- trigonal PbBaBO<sub>3</sub>Br [P3]: DFT (LDA) (remark: doubtful: the cell and its end members may not have kept one structure) energy of mixing from Pb2BO3Br and Ba2BO3Br in the P321 structure -34.78 meV/atom